Calculations on an O atom (bonded to 2 In and 2 Zn; 3.70 Å from the defect) at an O vacancy holding one H (charge -1; as H on metal; the missing O was bonded to 3 In; nearest metals In at 1.6 Å, In at 2.1 Å, In at 2.2 Å, Ga at 2.9 Å and Ga at 3.5 Å) in melt-quenched amorphous InGaZnO$_4$ (quench rate 3 K/ps) with LAK on r²SCAN geometries (remark: such values missed their lab check; a learned potential made the glass; metals trap two of the electrons, and in HSE06 such forms are almost never as stable as charge +1) yield a C_Q(¹⁷O) of 2.61 MHz. Calculations on an O atom (bonded to 1 In and 2 Ga; 2.89 Å from the defect) at an O vacancy holding one H (charge +1; as H on metal; the missing O was bonded to 2 In and 2 Ga; nearest metals Ga at 1.8 Å, Ga at 2.1 Å, In at 2.5 Å, In at 2.5 Å and Zn at 3.2 Å) in non-crystalline In–Ga–Zn oxide with [In]:[Ga]:[Zn] = 4:2:3 with r2SCAN (remark: such values missed their lab check; a learned potential made the glass; the sign means little, as η is near 1) yield a C_Q(¹⁷O) of 4.13 MHz and a η$_Q$ of 0.94. With LAK on r²SCAN geometries, we obtain for an O atom (bonded to 2 In and 1 Ga; 2.53 Å from the defect) at an O vacancy holding one H (charge -1; as H on metal; the missing O was bonded to 1 In and 2 Ga; nearest metals Ga at 1.8 Å, In at 2.1 Å, Ga at 2.7 Å, In at 3.2 Å and Zn at 3.3 Å) in amorphous In-Ga-Zn oxide (In:Ga:Zn = 2:1:1) (remark: such values missed their lab check; a learned potential made the glass; it may ionize in a larger cell; metals trap two of the electrons, and in HSE06 such forms are almost never as stable as charge +1; includes a lasting rearrangement of the glass) a C_Q(¹⁷O) of 4.83 MHz. With r2SCAN, we obtain for an O atom (bonded to 1 In and 3 Zn; 2.70 Å from the defect) at interstitial H (charge -1; as a hydroxyl; nearest metals Zn at 2.0 Å, Zn at 2.2 Å, Zn at 2.6 Å, In at 2.6 Å and Zn at 2.7 Å) in amorphous In-Zn-O with In:Zn = 1:3 (remark: such values missed their lab check; a learned potential made the glass; it may ionize in a larger cell; metals trap two of the electrons, and in HSE06 such forms are almost never as stable as charge +1) a C_Q(¹⁷O) of 1.61 MHz and a η$_Q$ of 0.60. With HSE06 on r²SCAN geometries, we obtain for an O atom (bonded to 3 In and 1 Zn; 1.91 Å from the defect) at interstitial H (charge -1; as a hydroxyl; nearest metals In at 2.3 Å, In at 2.4 Å, In at 2.4 Å, In at 2.8 Å and In at 2.9 Å) in non-crystalline In–Ga–Zn oxide with [In]:[Ga]:[Zn] = 3:1:2 (remark: such values missed their lab check; a learned potential made the glass; it may ionize in a larger cell; metals trap two of the electrons, and in HSE06 such forms are almost never as stable as charge +1) a C_Q(¹⁷O) of 3.26 MHz. With r2SCAN, we obtain for an O atom (bonded to 3 In at 2.09 to 2.13 Å) in non-crystalline In–Ga–Zn oxide with [In]:[Ga]:[Zn] = 5:1:6 (defect-free, quenched sample 3) (remark: such values missed their lab check; a learned potential made the glass) a C_Q(¹⁷O) of 2.84 MHz and a η$_Q$ of 0.16. With r2SCAN, we obtain for an O atom (bonded to 1 In, 1 Ga and 2 Zn; 2.85 Å from the defect) at interstitial H (charge +1; as a hydroxyl; nearest metals Zn at 2.4 Å, In at 2.5 Å, Ga at 2.5 Å, Ga at 2.5 Å and Zn at 2.6 Å) in non-crystalline In–Ga–Zn oxide with [In]:[Ga]:[Zn] = 2:1:2 (remark: such values missed their lab check; a learned potential made the glass; the sign means little, as η is near 1) a C_Q(¹⁷O) of -2.62 MHz and a η$_Q$ of 0.91. With HSE06 on r²SCAN geometries, we obtain for an O atom (bonded to 3 In at 2.08 to 2.19 Å) in amorphous In-Zn-O with In:Zn = 5:1 (defect-free, quenched sample 2) (remark: such values missed their lab check; a learned potential made the glass) a C_Q(¹⁷O) of 4.42 MHz. Calculations on an O atom (bonded to 3 Ga at 1.88 to 1.95 Å) (the higher in coupling of 2 such) in amorphous In-Ga oxide (In:Ga = 1:5) (defect-free, quenched sample 2) with HSE06 on r²SCAN geometries (remark: such values missed their lab check; a learned potential made the glass) yield a C_Q(¹⁷O) of 4.74 MHz. Calculations on an O atom (bonded to 2 In and 1 Zn; 3.10 Å from the defect) at interstitial H (charge -1; as H on metal; nearest metals In at 1.9 Å, In at 2.1 Å, Ga at 2.2 Å, Zn at 3.0 Å and Zn at 3.1 Å) in non-crystalline In–Ga–Zn oxide with [In]:[Ga]:[Zn] = 5:1:3 with HSE06 on r²SCAN geometries (remark: such values missed their lab check; a learned potential made the glass; usually not the lowest form at this charge) yield a C_Q(¹⁷O) of 4.73 MHz. With r2SCAN, we obtain for an O atom (bonded to 2 In and 1 Ga at 1.84 to 2.32 Å) in amorphous In-Ga oxide (In:Ga = 3:1) (defect-free, quenched sample 2) (remark: such values missed their lab check; a learned potential made the glass) a C_Q(¹⁷O) of 4.41 MHz and a η$_Q$ of 0.51. Calculations on an O atom (bonded to 4 Zn; 2.34 Å from the defect) at interstitial H (charge +1; as a hydroxyl; nearest metals Zn at 2.5 Å, Zn at 2.6 Å, Zn at 2.6 Å, Zn at 2.7 Å and Zn at 2.7 Å) in amorphous In-Zn-O with In:Zn = 1:1 with HSE06 on r²SCAN geometries (remark: such values missed their lab check; a learned potential made the glass; the structure isn't a minimum in HSE06; includes a lasting rearrangement of the glass) yield a C_Q(¹⁷O) of 2.00 MHz. Calculations on an O atom (bonded to 2 In and 1 Ga; 2.77 Å from the defect) at interstitial H (charge -1; as a hydroxyl; nearest metals Zn at 2.3 Å, In at 2.5 Å, In at 2.8 Å, Zn at 2.8 Å and Ga at 3.1 Å) in amorphous In-Ga-Zn oxide (In:Ga:Zn = 1:1:2) with LAK on r²SCAN geometries (remark: such values missed their lab check; a learned potential made the glass; it may ionize in a larger cell; metals trap two of the electrons, and in HSE06 such forms are almost never as stable as charge +1; includes a lasting rearrangement of the glass) yield a C_Q(¹⁷O) of 3.95 MHz. Calculations on an O atom (bonded to 2 In and 2 Ga; 3.67 Å from the defect) at interstitial H (charge -1; as a hydroxyl; nearest metals In at 2.6 Å, In at 2.7 Å, Ga at 2.9 Å, Ga at 3.0 Å and Ga at 3.2 Å) in amorphous In-Ga-O with In:Ga = 1:2 with LAK on r²SCAN geometries (remark: such values missed their lab check; a learned potential made the glass; metals trap two of the electrons, and in HSE06 such forms are almost never as stable as charge +1; includes a lasting rearrangement of the glass) yield a C_Q(¹⁷O) of -1.53 MHz. Calculations on an O atom (of a hydroxyl; neighbours In at 2.21 Å (which has 5 O), In at 2.22 Å (5 O), In at 2.28 Å (5 O); H at 0.972 Å; 0.97 Å from the defect) at an O vacancy holding two H (charge +2; as one H on metal and a hydroxyl; the missing O was bonded to 4 In; nearest metals In at 2.1 Å, In at 2.5 Å, In at 2.8 Å, In at 2.9 Å and In at 3.5 Å) in amorphous In2O3 with LAK on r²SCAN geometries (remark: such values missed their lab check; a learned potential made the glass) yield a C_Q(¹⁷O) of -6.23 MHz and a η$_Q$ of 0.08. Calculations on an O atom (bonded to 4 In; 3.74 Å from the defect) at an O vacancy (charge +2; the missing O was bonded to 3 In and 1 Zn; nearest metals Zn at 1.9 Å, In at 2.3 Å, In at 2.6 Å, In at 2.7 Å and In at 3.2 Å) in amorphous In-Zn-O with In:Zn = 2:1 with LAK on r²SCAN geometries (remark: such values missed their lab check; a learned potential made the glass; the sign means little, as η is near 1) yield a C_Q(¹⁷O) of -2.92 MHz.